DFT results

5-layer stack of WS2 in AbA CaC BcB AbA BaB stacking, sites lettered from the bottom, anions in capitals; rev-vdW-DF2 (remark: not checked against measurements); van der Waals gap between the facing atomic planes of layers 1 and 2 from the bottom: 3.051 Å; van der Waals gap between the facing atomic planes of layers 2 and 3 from the bottom: 3.050 Å; van der Waals gap between the facing atomic planes of layers 3 and 4 from the bottom: 3.050 Å; van der Waals gap between the facing atomic planes of layers 4 and 5 from the bottom: 3.056 Å